Calculated properties

PBEsol ΔSCF on r²SCAN+rVV10 geometries predicts that an O atom (in C2F3O2; bonded to C, and to Zr of the surface) of reacted CF3COOH (split into C2F3O2 (on Zr) and H (on O)) on hydroxylated monoclinic ZrO2(-111), with 4.5 bridging OH per nm² (coverage 0.75 per nm²) (remark: not checked against measurements; other products may be lower) has a core-level O 1s binding-energy shift (relative to O bonded to C in gaseous CF3COOH) of -2.39 eV.
ωB97M-V/C-PCM//B3LYP-D4 gives the rupture of the Si–N linkage of Si(NHSiH₃)(NH₂)₂–NHSiH₃ (a molecular model of silicon nitride) by HF and H₃O⁺ acting together in water (3 additional explicit water molecules, 1 M preassociated etchant, associative pathway) (remark: this method missed its lab check) a Gibbs energy of the fourth transition state relative to the separated reactants (2 H transfers, 25 °C) of -54.8 kJ/mol, a Gibbs energy of the fourth intermediate relative to the separated reactants (adduct, 25 °C) of -139.5 kJ/mol, a Gibbs energy of the fifth transition state relative to the separated reactants (Si-N breaks, 25 °C) of -102.3 kJ/mol and a Gibbs energy of the product complex relative to the separated reactants (25 °C) of -142.6 kJ/mol.